tetragonal Zr2Cu, r2SCAN-relaxed structure | PBEsol (remark: the lattice has imaginary phonons at 295 K in one or more functionals) | areal ballistic conductance for transport normal to the (001) plane: 0.400 ×10¹⁵ S/m² | areal ballistic conductance for transport normal to the (100) plane: 0.548 ×10¹⁵ S/m² | areal ballistic conductance for transport normal to the (110) plane: 0.532 ×10¹⁵ S/m² | areal ballistic conductance for transport normal to the (101) plane: 0.540 ×10¹⁵ S/m² | areal ballistic conductance for transport normal to the (111) plane: 0.532 ×10¹⁵ S/m²
the gas-phase dissociative electron attachment e⁻ + SnCl2(OMe) → SnCl2 + OCH3⁻ | ωB97M-V//ωB97X-D3(BJ) (remark: not checked against measurements) | thermodynamic energy threshold E_thr at 0 K: -0.20 eV
2nd TS of In-O scission in In2O3 wet etching (etchant HF, water solvent, cluster model In(OH)2(H2O)-OIn(OH)2(H2O)), 3 further explicit waters, etchant at 1 mol/L, a path on which the metal first binds the new group; at this point: In-O breaks | B3LYP-D4/C-PCM | In–O_LG distance (LG: leaving group): 2.953 angstrom | imaginary frequency magnitude: 100 cm^-1
amorphous In-Ga-Zn oxide (In:Ga:Zn = 1:2:1), O atom (bonded to 1 In, 1 Ga and 1 Zn at 1.83 to 2.19 Å), defect-free, quenched sample 2 | r2SCAN with semicore states (remark: such values missed their lab check; a learned potential made the glass) | ¹⁷O C_Q: 3.59 MHz
hydroxylated monoclinic HfO2(-111) surface (2.3 terminal OH/nm², 2.3 bridging OH/nm²), B atom (in B2H6; bonded to 4 H) of reacted B2H6 (rearranged), surface coverage 0.76 nm⁻² | r2SCAN ΔSCF on r2SCAN+rVV10 geometries (remark: its lab check passed, but had no case like this; other products may be lower) | boron 1s ionisation energy referred to the adsorbate-free surface's vacuum level after calibration against a single measured line: 193.83 eV
adsorbate-free (111) surface of CoSi2 with Si/Co/Si as its top three atomic layers, S atom (in OS; bonded to O, and to Co and Si of the surface) of reacted SOCl2 (split into OS (on Co and Si) and 2 × Cl (on Co and Si)), surface coverage 0.91 nm⁻² | r2SCAN ΔSCF on r2SCAN+rVV10 geometries (remark: not checked against measurements; other products may be lower) | S 2p3/2 core-level shift relative to S bonded to O and 2 Cl in gas-phase SOCl2, with the work function of the adsorbate-free surface added: -6.11 eV | initial-state part of the S 2p3/2 shift (relative to S bonded to O and 2 Cl in gaseous SOCl2, after adding the adsorbate-free surface's work function): -2.34 eV | final-state (screening) part of the S 2p3/2 shift (relative to S bonded to O and 2 Cl in gaseous SOCl2, after adding the adsorbate-free surface's work function): -3.77 eV
SiO2(101) surface (α-cristobalite) bearing 4.9 OH/nm² as single silanols, reaction O-TaCl4* + SiH4 → O-TaHCl3* + SiH3Cl (ligand swap with a co-reactant; following O-H* + TaCl5 → O-TaCl4* + HCl; the grafted Ta is bonded to one O and one OH of the surface), 1.63 nm² slab cell | transition-state theory on ωB97M-V//r2SCAN+rVV10 (remark: not checked against measurements) | decadic logarithm of the rate per available site in 1/s, from the gas phase over the barrier, at 1 Torr and 100 °C: -8.5 | decadic logarithm of the rate per available site in 1/s, from the gas phase over the barrier, at 1 Torr and 200 °C: -6.0 | decadic logarithm of the rate per available site in 1/s, from the gas phase over the barrier, at 1 Torr and 300 °C: -4.3 | decadic logarithm of the rate per available site in 1/s, from the gas phase over the barrier, at 1 Torr and 400 °C: -3.1 | log10(k/s⁻¹) from the adsorbed state at 100 °C: -3.2 | log10(k/s⁻¹) from the adsorbed state at 200 °C: 0.0
Pt in Fm-3m, #225, one oxygen atom captured by a single vacancy, O coordinated by 3 Pt | r2SCAN (remark: run without spin, though r2SCAN would give the crystal moments) | lowest of the three local vibrational mode energies of O (host atoms fixed): 48 meV | second-lowest of the three local vibrational mode energies of O (host atoms fixed): 63 meV | highest of the three localised-mode energies of oxygen (frozen host): 63 meV